DFT results

MnFePtCo₅ [Pmmm], uniaxial strain ε = -1% along [010] | PBE | magnetic moment per atom: 1.76 μB per atom
CoNiCu [P3m1] | PBEsol | magnetic moment per atom: 0.74 μB per atom
MnFeCo₂Ni₄ [Pmm2], strained +4.5% in shear between [010] and [001] | optB86b-vdW | magnetic moment per atom: 1.35 μB per atom
RbYCr₂O₆ [P4/mmm], uniaxial strain ε = -1.2% along [100] | PBE | magnetic moment per atom: 0.40 μB per atom